Calculated properties

Formula, Symmetry, System, Method, Calculated largest gap near E_F [eV], Calculated HOMO-LUMO gap [eV]
Zn2Si2As3Sb, "C2, monoclinic", "Bi_Sb, 1 in 4", evGW0@r²SCAN, 1.139, 1.139